Computed values

[PBEsol+SOC] AlB2-type BaGa2 (remark: doubtful): average band velocity magnitude at E_F = 3.063 10⁵ m/s